When wurtzite GaN (space group P63mc) is calculated with PBEsol+D3, the theoretical smallest direct gap is 1.966 eV. Measurements on it find a band gap of 3.4 eV (2H).
We ran DFT-PBEsol on Sc8In (space group I4/mmm) and found that its near-Fermi-level density of states (DOS, window half-width ≈ 0.2 eV) is 1.733 states/eV per atom, its Voigt–Reuss–Hill shear modulus is 28.08 GPa, its VRH Young's modulus is 72.82 GPa, its c11 is 103.1 GPa, its c12 is 27.88 GPa and its c13 is 48.38 GPa.